First-principles data

When CuSbTe2 (space group #156) is calculated with DFT (LDA), the average volume per atom is 30 Å^3/atom.